Computed values

Crystal, Space group, Method, Bulk modulus K [GPa], experiment
orthorhombic La4SiO2, #63, r²SCAN, 81, -
monoclinic MgTeO4, #14, r²SCAN, 148, -
cubic Sn8Ga7Pt8Ir, #216, r²SCAN, 122, -
tetragonal InAg5Ca, #119, r²SCAN, 77, -
ZrCuSiAs-type MnLaAsO, #129, r²SCAN, 73, -
γ-Zn8Au5, -, r²SCAN, 126, -
orthorhombic InNi2Nd, #51, r²SCAN, 91, -
Al2MgO4 spinel, -, DFT-LDA, 203, "bulk modulus = 197 GPa (spinel, adiabatic)"
Ag16Ge7RuO24, P1, r²SCAN, 84, -
triclinic SnZnF4, #2, r2SCAN+rVV10, 47, -
NiAl31Bi16Sb16, C2, r2SCAN+rVV10, 52, -
tetragonal SrNi2As2O8, #110, r2SCAN+U, 108, -
orthorhombic Cu4Tb3Ge4, #71, r²SCAN, 108, -
rhombohedral V15NiSi8O56, #146, r²SCAN, 68, -
monoclinic BeZnGe2N4, #7, r²SCAN, 195, -
YZn3Ga, I4mm, r2SCAN+rVV10, 90, -